{"formula": "RbPuSnTe3", "sg": "P2_1/m, no. 11", "xc": "r2SCAN+rVV10", "m(Pu) [μB]": 4.96}